Simulation summary

hexagonal lanthanum sesquioxide, O_i–Y_La center, charge +2, on the O site with 4 La at 2.37 to 2.45 Å | r2SCAN meta-GGA (remark: such values missed their lab check, which had only other elements) | initial-state La 3d BE shift vs. pristine bulk (one atom, 3.0 Å from defect center): 0.27 eV | initial-state ΔEB(La 3d), defective minus perfect crystal, for a single atom 3.2 Å from the defect centre (lower signed value of 2 site types there): 0.21 eV | initial-state La 3d core-level binding energy shift relative to the pristine crystal for an atom 3.2 Å from the defect center (higher value of 2 inequivalent site types at that distance): 0.27 eV | initial-state La 3d BE shift vs. pristine bulk (one atom, 3.7 Å from defect center): 0.14 eV